First-principles data

| Crystal | Symmetry | Case | Theory | Remark | Formation energy E_f [eV] |
|---|---|---|---|---|---|
| AlTc2 | #139 | neutral Al-site vacancy (VAl), 27-atom cell, Al-rich growth conditions | PBEsol | - | 3.42 |
| CSi3 | #156 | neutral C self-interstitial (C_{i}), 36-atom cell, Si-rich growth conditions | r2SCAN+D4 | doubtful: it includes the strain energy of another functional's geometry | 0.07 |
| SSe3W2 | #156 | neutral Se-site vacancy (VSe) (site 1 of 3), 24-atom supercell, elemental reference states | LDA | doubtful: it includes the strain energy of another functional's geometry | 3.14 |
| Al2InN3 | #8 | neutral In-site vacancy (VIn) (site 2 of 2), 36-atom supercell, elemental reference states | r2SCAN | doubtful: it includes the strain energy of another functional's geometry | 6.04 |
| Li2CuO2 | Immm | neutral Li interstitial, 25-atom cell, from the pure elements | PBE | - | -0.29 |
| SnMgO2 | P21/m | neutral Sn vacancy, 32-atom cell, from the pure elements | r2SCAN | - | 3.78 |
| MgB2TiO6 | R-3 | neutral Mg-on-Ti antisite, 40-atom cell, from the pure elements | vdW-DF-C09 | doubtful: it includes the strain energy of another functional's geometry | 6.19 |
| GeO8SiSn2 | #12 | neutral O-site vacancy (VO) (next to 1 Ge, 1 Si and 1 Sn), 36-atom supercell, elemental reference states | PBE | - | 3.57 |
| CuAl2-type chromium diantimonide | #140 | neutral Sb-site vacancy (VSb), 24-atom cell, Cr-rich growth conditions | PBE | - | 1.19 |
| niobium gallium carbide MAX phase | - | neutral Ga-site vacancy (VGa), 32-atom supercell, elemental reference states | MACE-MPA-0 (machine-learned potential) | - | 2.35 |
| delafossite copper indium oxide | - | neutral O-site vacancy (VO), 28-atom supercell, elemental reference states | PBEsol | - | 3.72 |
| BAlAs2 | P-4m2 | neutral As vacancy, 32-atom cell, from the pure elements | PBE | - | 2.43 |
| Ga7InN8 | #156 | neutral N-site vacancy (VN) (site 3 of 8), 48-atom supercell, elemental reference states | LDA | - | 4.25 |
| Si3Ti3V2 | #193 | neutral vanadium-site vacancy (v_{V}), 32-atom supercell, elemental reference states | LDA | - | 2.88 |
| dhcp metallic silver | - | neutral Ag self-interstitial (Ag_{i}), 36-atom supercell, elemental reference states | SCC-DFTB (tight binding) | - | 1.55 |
| PtS6Sn2 | #164 | neutral Sn-on-Pt antisite defect (SnPt), 36-atom supercell, elemental reference states | PBE+D3(BJ) | - | -0.40 |
| AlHgInTe4 | #82 | neutral Te-on-In antisite defect (TeIn), 35-atom supercell, elemental reference states | PBE+D3(BJ) | - | 2.26 |
| chalcopyrite magnesium silicon arsenide | - | neutral H interstitial defect (H_{i}), 32-atom supercell, elemental reference states | PBE | - | 1.70 |
| Ni3PtSi4 | #6 | neutral Pt-on-Ni antisite defect (PtNi) (site 3 of 3), 32-atom supercell, elemental reference states | PBEsol | - | -0.10 |
| CHf2N3Zr2 | #187 | neutral N-site vacancy (VN) (next to 6 Hf), 32-atom supercell, elemental reference states | PBE | doubtful: it includes the strain energy of another functional's geometry | 4.23 |
| In2AlN3 | Cmc21 | neutral Al vacancy, 24-atom cell, from the pure elements | MACE-MPA-0 (machine-learned potential) | - | 8.19 |
| Ge3SSeTe | #8 | neutral Se-on-Te antisite defect (SeTe), 24-atom supercell, elemental reference states | rSCAN | doubtful: it includes the strain energy of another functional's geometry | -0.43 |
| LiNOSi | #29 | neutral O self-interstitial (O_{i}), 32-atom supercell, elemental reference states | PBE | - | 1.44 |
| TaVN2 | P3 | neutral V vacancy (site 3 of 3), 36-atom cell, from the pure elements | PBEsol | - | 4.19 |